Calculated properties

| compound | symmetry | system | method | small-strain shear modulus [GPa] |
|---|---|---|---|---|
| table salt (NaCl) | Fm$\bar{3}$m, No. 225 | pure shear stress on the (110) plane in the [1$\bar{1}$0] direction | r2SCAN | 23.9 |
| disilicon dinitride oxide (Si$_{2}$N$_{2}$O) | Cmc2$_{1}$, No. 36 | sinoite, c < b < a, (100) plane sheared along [001], other stress components allowed to relax | r2SCAN | 64 |
| dinickel silicide (Ni$_{2}$Si) | Pnma, No. 62 | Co$_{2}$Si-type phase, lattice parameters b < a < c, shear deformation in the (101)[010] system with relaxation of the other stresses | r2SCAN | 77 |
| dititanium nitride (Ti$_{2}$N) | P4$_{2}$/mnm, No. 136 | anti-rutile-type structure, in shear on (010) along [001], other stresses relaxed | r2SCAN | 153 |